We ran WC on B19 IrW and found that its theoretical energy gap is 0.00 eV.
When orthorhombic CrVB₈ [Pmn2₁] (at 8 GPa) is calculated with r2SCAN meta-GGA, the theoretical energy gap is 0.00 eV.
When triclinic C₉H₅N [P-1] (at 2 GPa) is calculated with optB88-vdW, the theoretical energy gap is 2.76 eV.
We ran HSE06 hybrid DFT on orthorhombic WNbB₂ [Amm2] and found that its theoretical energy gap is 0.00 eV.
We ran DFT (PBEsol) on cubic Y2O3 [Ia-3] and found that its theoretical energy gap is 4.11 eV. In experiments on Y2O3 (Ia-3), the band gap is 5.6 eV (cubic).
We ran HSEsol on orthorhombic AuPdV [Pmmm] and found that its theoretical energy gap is 0.00 eV.
We ran HSE06 hybrid DFT on Na3Ba3Sb2Bi [P-62m] (+3.6% shear strain between [11-20] and [0001]) and found that its theoretical energy gap is 1.25 eV.
When trigonal MoW₄TaP₆ [P3m1] is calculated with DFT (PBEsol), the theoretical energy gap is 0.00 eV.
We ran HSE06 hybrid DFT on trigonal WGaInO₆ [P-31c] and found that its theoretical energy gap is 4.03 eV.
When cubic CdFe₃ [Pm-3n] is calculated with v2-sregTM, the theoretical energy gap is 0.00 eV.
We ran r2SCAN+SOC on CeFe2Mg3 [P6/mmm] (remark: doubtful) and found that its theoretical energy gap is 0.00 eV.
When cubic RhLiRb₂F₆ [Fm-3m] is calculated with PBEsol+DMFT, the theoretical energy gap is 3.63 eV.
We ran HSE06 hybrid DFT on Nb6NiBi2 [P-62m] (on the lattice of Mn6NiBi2) and found that its theoretical energy gap is 0.00 eV.
We ran MN12-SX on MgGeH6 [R-3] and found that its theoretical energy gap is 1.36 eV.
When rhombohedral Ga₃In₂As₂Sb₃ [R3m] (-0.8% biaxial strain in the (0001) plane) is calculated with GAM, the theoretical energy gap is 0.00 eV.
We ran PBEsol+SOC on monoclinic VPbO₃ [P2₁/m] and found that its theoretical energy gap is 0.22 eV.